Computed values

(110) ScInN2 surface [No. 123], 9.1 Å slab by PBE (remark: doubtful: it includes the strain energy of another functional's geometry) => surface energy γ 0.79 J/m^2
(010) GeSi2N4 surface [No. 11], 7.5 Å slab by PBE => surface energy γ 2.38 J/m^2